Simulation summary

PBEsol ΔSCF on r2SCAN+rVV10 geometries gives a surface Hf atom (bonded to 6 O, and to O of the adsorbate; 1.8 Å below the adsorbate-free surface's top heavy atom; one of 2 alike) beside the adsorbed product of the step O-H* + SiPh(OMe)3 → O-SiPh(OMe)2* + MeOH on hydroxylated monoclinic HfO2(-111), with 2.3 terminal OH and 2.3 bridging OH per nm² (coverage 0.76 per nm²) (remark: its lab check passed, but had no case like this; its calibration, in a metal, may not carry over; the product may have lower forms; less sure for a transition metal in a compound) a Hf 4f7/2 binding energy (referenced to the vacuum level of the adsorbate-free surface, calibrated to one measured line) of 21.02 eV.